| compound | space group | functional | near-Fermi-level density of states (DOS, window half-width ≈ 0.4 eV) [states/eV per atom] |
|---|---|---|---|
| Nb₃Ti₅C₂N₆ | Pm | BEEF-vdW | 0.412 |